Calculated properties

Within r2SCAN+rVV10, monoclinic Rb₂LaCeS₄ (space group No. 10) is found to have a distance to the next valence band of its spin of 2.00 eV and a distance to the valence top of the other spin of 2.03 eV.
Ti2I3Br3 (space group P-62m) was studied in r2SCAN+U+rVV10, where its distance to the next valence band of its spin equals 0.00 eV.
Within DFT (r2SCAN), cubic LiGaCr₄S₈ (space group No. 216) is found to have a distance to the next valence band of its spin of 0.00 eV.
Within DFT (r2SCAN), monoclinic NpNb₂O₈ (space group No. 12) is found to have a distance to the next valence band of its spin of 0.84 eV.